Simulation summary

## fifth transition state in the aqueous cleavage of the Y-O bond of Y(OH)2(H2O)-OY(OH)2(H2O) (a cluster model of Y2O3) by H3PO4, 3 further explicit waters, etchant at 1 mol/L, a path on which the metal first binds the new group; at this point: Y-O breaks
B3LYP-D4/C-PCM results
internuclear distance of the scissile Y–O bond to the leaving group: 3.168 Å
imaginary frequency (absolute value): 84 1/cm

## second transition state in the aqueous cleavage of the Y-O bond of YCl2(H2O)-OY(OH)2(H2O) (a cluster model of Y2O3) by H2O2 (keeping its O-O bond), 3 further explicit waters, etchant at 1 mol/L, a path on which the metal first binds the new group; at this point: H transfer
B3LYP-D4/C-PCM results
internuclear distance of the scissile Y–O bond to the leaving group: 2.278 Å
imaginary frequency (absolute value): 662 1/cm

## the second intermediate in the aqueous cleavage of the Y-O bond of Y(OH)F(H2O)-OY(OH)2(H2O) (a cluster model of Y2O3) by HF2⁻, 3 further explicit waters, etchant at 1 mol/L, a path on which the metal first binds the new group; at this point: with the bond whole and a new group other than water on the metal
B3LYP-D4/C-PCM results
internuclear distance of the scissile Y–O bond to the leaving group: 2.314 Å

## the second transition state in the aqueous cleavage of the Y-O bond of Y(OH)F(H2O)-OY(OH)2(H2O) (a cluster model of Y2O3) by HF, 3 further explicit waters, etchant at 1 mol/L, a path on which the metal first binds the new group; at this point: 2 H transfers
B3LYP-D4/C-PCM results
internuclear distance of the scissile Y–O bond to the leaving group: 2.535 Å
imaginary frequency (absolute value): 849 1/cm